Calculated properties

Crystal & Symmetry & System & Method & Remark & Result \\
\hline
Ir3Ge7-type Mo3Sb7 & - & point defect P_{Sb} (7-fold site), on 1 of 28 sublattice sites & TPSS & doubtful & DOS near EF (about ±0.4 eV) 0.683 states/eV per atom \\
CoCu3 & Cmcm & point defect Au_{Cu} (next to 2 Co and 10 Cu), doped with 16.7% gold & WC & - & DOS near EF (about ±0.4 eV) 0.725 states/eV per atom; spin polarisation near the Fermi level -57.43 %; total magnetic moment per cell 3.25 μ_B; maximum local spin moment 1.649 μ_B \\
MgAl2 & P-3m1 & - & DFT (PBEsol) & - & DOS near EF (about ±0.4 eV) 0.424 states/eV per atom \\
V2FeCoPd6Ni6 & I-42m & - & rSCAN & - & DOS near EF (about ±0.4 eV) 0.840 states/eV per atom; spin polarisation near the Fermi level -24.25 %; maximum local spin moment 3.346 μ_B \\
ordered W0.5Mo0.5Ge2 & Cmme & - & DFT (PBEsol) & - & DOS near EF (about ±0.4 eV) 0.254 states/eV per atom \\
TaNbN2 & P31m & neutral Nb vacancy (6-fold site), 36-atom cell & DFT-LDA & - & DOS near EF (about ±0.4 eV) 0.214 states/eV per atom \\
MnCo3Si4 & R3 & - & DFT (PBEsol) & - & DOS near EF (about ±0.4 eV) 0.663 states/eV per atom; spin polarisation near the Fermi level -22.60 %; maximum local spin moment 0.586 μ_B \\
W2MoGeSi5 & Cm & neutral point defect Mo_{W} (next to 3 Ge and 7 Si), supercell size: 27 atoms & AM05 & - & DOS near EF (about ±0.4 eV) 0.140 states/eV per atom \\
TiCo6Si2Ge4 & P-6m2 & - & DFT (PBEsol) & - & DOS near EF (about ±0.4 eV) 0.709 states/eV per atom; TiCo6Ge6–TiCo6Si6 mixing energy (P6/mmm endmembers as reference) -1.323 meV/atom \\
WC-type NbN & P-6m2 & neutral point defect N_{i}, supercell size: 36 atoms & r2SCAN+rVV10 & - & DOS near EF (about ±0.4 eV) 0.158 states/eV per atom \\
Ti2ZrCN2 & I4mm & - & r2SCAN meta-GGA & - & DOS near EF (about ±0.4 eV) 0.311 states/eV per atom \\
Cu3AsSe4 & I-42m & Ge substituting for As, 1 in 4 & DFT (PBEsol) & - & DOS near EF (about ±0.4 eV) 0.375 states/eV per atom \\
Ga2NAs & Pmc2_1 & - & r2SCAN+D3(BJ) & - & DOS near EF (about ±0.4 eV) 0.034 states/eV per atom \\
ZnAl2 & P-3m1 & - & DFT-LDA & - & DOS near EF (about ±0.4 eV) 0.366 states/eV per atom \\
La2Al2I & P6_3/mmc & - & DFT (PBE) & - & DOS near EF (about ±0.4 eV) 0.499 states/eV per atom \\
cubic perovskite NaSbO3 & - & - & DFT (PBE) & - & DOS near EF (about ±0.4 eV) 0.053 states/eV per atom \\
SrCuP & P6_3/mmc & point defect Pb_{Cu}, on 1 of 8 sublattice sites & TPSS & - & DOS near EF (about ±0.4 eV) 0.207 states/eV per atom \\
D0c Pt3Al & - & point defect Cd_{Al}, on 1 of 8 sublattice sites & DFT (PBE) & doubtful: the average over energy may be far from the value at the Fermi level itself, and can even change the other way & DOS near EF (about ±0.4 eV) 0.595 states/eV per atom \\
PbHCl & P6_3/mmc & neutral point defect V_{H}, supercell size: 24 atoms & r2SCAN meta-GGA & - & DOS near EF (about ±0.4 eV) 0.144 states/eV per atom \\
NbZr3O8 & Pmm2 & neutral point defect V_{O} (site 2 of 6), supercell size: 24 atoms & rVV10 & doubtful & DOS near EF (about ±0.4 eV) 0.336 states/eV per atom \\
MoAl5 & R-3c & neutral point defect V_{Al} (next to 9 Al and 3 Mo), supercell size: 48 atoms & DFT (PBE) & - & DOS near EF (about ±0.4 eV) 0.214 states/eV per atom \\
Si7C & P-43m & point defect As_{C}, on 1 of 4 sublattice sites & DFT (PBEsol) & doubtful & DOS near EF (about ±0.4 eV) 0.115 states/eV per atom \\
Nb3WC4 & Pm-3m & - & DFT-LDA & doubtful & DOS near EF (about ±0.4 eV) 0.375 states/eV per atom; NbC–WC mixing energy (Fm-3m endmembers as reference) -1.980 meV/atom \\
CoNiSi4 & P-1 & neutral point defect Ni_{Si} (next to 1 Co and 3 Ni), supercell size: 36 atoms & DFT (PBEsol) & - & DOS near EF (about ±0.4 eV) 0.311 states/eV per atom \\
Pb3CdSn2TeSe5 & Cmmm & - & r2SCAN meta-GGA & - & DOS near EF (about ±0.4 eV) 0.055 states/eV per atom \\
WIr3O8 & Immm & point defect Ta_{Ir} (site 1 of 2), on 1 of 6 sublattice sites & DFT (PBE) & - & DOS near EF (about ±0.4 eV) 0.380 states/eV per atom \\
YNi2B2C & I4/mmm & neutral point defect V_{C}, supercell size: 30 atoms & rev-vdW-DF2 & - & DOS near EF (about ±0.4 eV) 0.408 states/eV per atom \\
Al4HfZrC5 & R3m & point defect Zn_{Al} (site 1 of 4), on 1 of 12 sublattice sites & rev-vdW-DF2 & - & DOS near EF (about ±0.4 eV) 0.198 states/eV per atom \\
RhCoNiAl3 & Immm & neutral point defect V_{Co} (site 1 of 2), supercell size: 24 atoms & DFT (PBEsol) & - & DOS near EF (about ±0.4 eV) 0.469 states/eV per atom; total magnetic moment per cell 0.001 μ_B; maximum local spin moment 0.000 μ_B \\
C14 ZrAl2 & P63/mmc & In substituting for Al (site 1 of 2), 1 in 24 & r2SCAN meta-GGA & - & DOS near EF (about ±0.4 eV) 0.341 states/eV per atom \\
Al2Cu & P-3m1 & neutral point defect V_{Al}, supercell size: 27 atoms & r2SCAN meta-GGA & - & DOS near EF (about ±0.4 eV) 0.295 states/eV per atom \\
MnZnS2 & P4/mmm & point defect Cu_{Mn}, on 1 of 8 sublattice sites & r2SCAN meta-GGA & - & DOS near EF (about ±0.4 eV) 0.187 states/eV per atom; spin polarisation near the Fermi level 34.65 %; total magnetic moment per cell 32.67 μ_B; maximum local spin moment 4.116 μ_B \\